Simulation summary

Calculations on the reaction Mo(NH)(OH)Cl2* → Mo(OH)Cl2* + NH* on Mo/N-terminated β-Mo2N(001) with RPBE//rev-vdW-DF2 (remark: the program warned about an electronic state) yield an activation energy from the adsorbed reactant of 1.48 eV.
Calculations on the reaction CHOH* → COH* + H* on Ru/Si-terminated CsCl-type RuSi(110) with rev-vdW-DF2 (remark: this method missed its lab check) yield an activation energy from the adsorbed reactant of 0.64 eV.
Calculations on the splitting of surface-bound SiH$_2$F into surface-bound SiHF and one hydrogen adatom on the silicon/titanium-terminated (131) face of C54 TiSi$_2$ (a-axis shortest, c-axis longest) with rev-vdW-DF2 (remark: this method missed its lab check) yield an activation energy from the adsorbed reactant of 0.55 eV.
With RPBE//rev-vdW-DF2, we obtain for BH_ads → B_ads + H_ads on the (0001) surface of ruthenium an activation energy from the adsorbed reactant of 0.38 eV.
With RPBE//rev-vdW-DF2, we obtain for the reaction Al(EtCp)Cl* → AlCl* + (EtCp)* on Al/Ir-terminated IrAl(110) an activation energy from the adsorbed reactant of 0.22 eV.
With rev-vdW-DF2, we obtain for the reaction Al(acac)(CH3)* → Al(acac)* + CH3* on Mo(110) (acac: acetylacetonate) (remark: this method missed its lab check) an activation energy from the adsorbed reactant of 1.03 eV.
With RPBE//rev-vdW-DF2, we obtain for CH$_2$CH$_2$I(a) → CH$_2$CHI(a) + H(a) on the Ir(111) facet an activation energy from the adsorbed reactant of 1.35 eV.
With optB88-vdW//rev-vdW-DF2, we obtain for the reaction SiFI* → SiI* + F* on Si-terminated Mo3Si(110) (remark: the same calculation in rev-vdW-DF2 missed its lab check; a lower path, on which other bonds change too, may exist; the barrier may be too low, as DFT didn't follow the whole path) an activation energy from the adsorbed reactant of 1.11 eV.
Calculations on SiH$_2$OC(CH$_3$)(CHC(CH$_3$)(O))(a) fragmentation to acac(a) + SiH$_2$(a) on (111)-oriented CoSi$_2$ with a terminating layer of Si (acac: acetylacetonate) with optB88-vdW//rev-vdW-DF2 (remark: the same calculation in rev-vdW-DF2 missed its lab check) yield an activation energy from the adsorbed reactant of 0.74 eV.
Calculations on the reaction Al(EtCp)(CH3)2* → Al(EtCp)(CH3)* + CH3* on Al/Ni-terminated NiAl(110) with optB88-vdW//rev-vdW-DF2 (remark: the same calculation in rev-vdW-DF2 missed its lab check; the top lies below the separated reactants or products) yield an activation energy from the adsorbed reactant of -0.04 eV and an apparent activation energy relative to the gas-phase reactant of -1.15 eV.
Calculations on Cu(P(CH$_3$)$_3$)(acac)* → Cu(acac)* + P(CH$_3$)$_3$* on the Cu(111) surface (acac: acetylacetonate) with optB88-vdW//rev-vdW-DF2 (remark: the same calculation in rev-vdW-DF2 missed its lab check) yield an activation energy from the adsorbed reactant of 0.39 eV and an apparent activation energy relative to the gas-phase reactant of -1.62 eV.
Calculations on HCOO(a) → CO$_2$(a) + H(a) on the Rh(211) facet with rev-vdW-DF2 (remark: this method missed its lab check) yield an activation energy from the adsorbed reactant of 1.09 eV.
With RPBE//rev-vdW-DF2, we obtain for bond cleavage in Ta(NH$_3$)F$_4$* yielding Ta(NH$_2$)F$_4$* + H* on ε-TaN(10$\bar{1}$1) terminated by N atoms an activation energy from the adsorbed reactant of 1.26 eV.
Calculations on SiI$_3$N(CH$_3$)$_2$* → SiI$_2$N(CH$_3$)$_2$* + I* on Si-terminated TiSi(210) (b < c < a) with optB88-vdW//rev-vdW-DF2 (remark: the same calculation in rev-vdW-DF2 missed its lab check) yield an activation energy from the adsorbed reactant of 0.09 eV and an apparent activation energy relative to the gas-phase reactant of -1.40 eV.
Calculations on the surface reaction CH$_3$O* → CH$_3$* + O* on the Ni-terminated δ-Ni$_2$Si(100) surface (axes b < a < c) with rev-vdW-DF2 (remark: this method missed its lab check) yield an activation energy from the adsorbed reactant of 1.37 eV.
Calculations on the dissociation of adsorbed CH$_3$C(O)CHCCH$_2$ into adsorbed CH$_3$C(CH)O and CH$_2$C on the Si-terminated NiSi$_2$(111) surface with r2SCAN+rVV10//rev-vdW-DF2 (remark: the same calculation in rev-vdW-DF2 missed its lab check) yield an activation energy from the adsorbed reactant of 1.53 eV and an apparent activation energy relative to the gas-phase reactant of -1.66 eV.